crystal; space group; case; theory; remark; substitution energy [eV]
Al3 As3 In2 P2; Cm, monoclinic; tin substitutional on aluminum (SnAl) (next to 1 As and 3 P), 1 in 15; DFT-PBEsol; -; 1.65
dicopper trioxide; Fdd2, orthorhombic; palladium substitutional on copper (PdCu), 1 in 12; vdW-DF2; doubtful: it includes the strain energy of another functional's geometry; 0.29
AgAlS2; P3m1; Nb substituting for Ag, 1 in 9; BEEF-vdW; doubtful: it includes the strain energy of another functional's geometry; 1.80
Al3 In1 Te4; P63mc, hexagonal; arsenic substitutional on tellurium (AsTe) (site 1 of 4), 1 in 24; HSE06+D3(BJ); doubtful: it includes the strain energy of another functional's geometry; 0.98
Ga1 Mg1 Pt5; P4/mmm, tetragonal; arsenic substitutional on gallium (AsGa), 1 in 4; AM05; doubtful: it includes the strain energy of another functional's geometry; -0.24
Hf2 In1 Pd3; P-3m1, trigonal; cadmium substitutional on indium (CdIn), 1 in 6; DFT-HSE06; -; 0.45
Bi2Sb4Te9; P3m1; Pb substituting for Sb (site 2 of 4), 1 in 12; optB86b-vdW; doubtful: it includes the strain energy of another functional's geometry; -0.17
Mg3Ag2Al7; R-3m; Si substituting for Al (7-fold site), 1 in 28; DFT-r2SCAN; doubtful: the cells may differ in a second way, such as a distortion that only some of them made, so their differences needn't come from the stated change; 0.29
Bi3InSe6; Cmc21; Sn substituting for In, 1 in 4; BEEF-vdW; doubtful: it includes the strain energy of another functional's geometry; 0.66
dithallium tritelluride; C2/m, monoclinic; antimony substitutional on tellurium (SbTe) (4-fold site), 1 in 18; DFT-HSE06; doubtful: it includes the strain energy of another functional's geometry; 0.06
ZrNi6Si4; P-6m2; Ga substituting for Si (6-fold site), 1 in 12; DFT-PBEsol; -; 0.68
Cd5 Mg1 Se4 Te2; P3m1, trigonal; phosphorus substitutional on selenium (PSe) (site 3 of 4), 1 in 12; DFT-PBEsol; -; 1.85
Al2 Mg1 Se4; I-42m, tetragonal; phosphorus substitutional on selenium (PSe), 1 in 20; DFT-HSE06; -; 2.07
niobium gallium carbide MAX phase; P63/mmc, hexagonal; oxygen substitutional on carbon (OC), 1 in 8; DFT-PBEsol; -; -1.23
6R-tantalum(IV) sulfide; -; indium substitutional on tantalum (InTa) (site 1 of 2), 1 in 8; DFT (LDA); doubtful: it includes the strain energy of another functional's geometry; 3.20
β-W-type Nb3In; -; titanium substitutional on niobium (TiNb), 1 in 24; r2SCAN+SOC; -; -0.29
Ag2ZnSiO4; Pc; Se substituting for Zn, 1 in 4; DFT-r2SCAN; -; 4.19
B2 P1 Ta5; Fmmm, orthorhombic; cobalt substitutional on tantalum (CoTa) (4-fold site), 1 in 20; DFT (LDA); doubtful: it includes the strain energy of another functional's geometry; 0.38
Cu1 La1 O3; R-3c, rhombohedral; germanium substitutional on copper (GeCu), 1 in 8; DFT-r2SCAN; doubtful; -3.47
NaCd4As3; R-3m; Hg substituting for Cd (3-fold site), 1 in 16; DFT-HSE06; doubtful: it includes the strain energy of another functional's geometry; 0.35
Hf3 Si2; P4/mbm, tetragonal; ruthenium substitutional on hafnium (RuHf) (4-fold site), 1 in 24; PET-OMAD-S (machine-learned potential); -; 0.50
As3 Ga1 In3 P1; P3m1, trigonal; silicon substitutional on arsenic (SiAs) (next to 3 Ga and 1 In), 1 in 12; DFT-HSE06; -; 1.76
Cd3 S3 Se1 Zn1; Cm, monoclinic; gallium substitutional on zinc (GaZn), 1 in 4; SevenNet-l3i5 (machine-learned potential); -; 0.27
CsRbBr2F2; I4mm; K substituting for Rb, 1 in 5; WC; -; 0.11
Cs2TaSBr5; I4mm; Cl substituting for Br (site 2 of 2), 1 in 20; BLYP; -; -0.48
Zr2InAl; P4/mmm; Si substituting for Al, 1 in 8; r2SCAN+SOC; -; -0.21
B2 Ca1 In1 O6; R-3, rhombohedral; silicon substitutional on indium (SiIn), 1 in 4; DFT-HSE06; -; -4.78
TaZn7; Fm-3m; In substituting for Zn (next to 12 Zn), 1 in 28; DFT-r2SCAN; -; 0.32
Al2 Ba2 Ca1 P4; P-1, triclinic; lutetium substitutional on calcium (LuCa), 1 in 4; WC; doubtful: it includes the strain energy of another functional's geometry; -0.22
Ca3TlN; Pm-3m; Na substituting for Ca, 1 in 24; DFT-r2SCAN; -; 1.41
Ir4 Mg3 Zr1; P4/mmm, tetragonal; ruthenium substitutional on iridium (RuIr), 1 in 16; DFT-HSE06; -; 1.12
beryllium diphosphide; C2/c, monoclinic; gold substitutional on phosphorus (AuP) (site 4 of 5), 1 in 32; DFT-r2SCAN; -; 1.53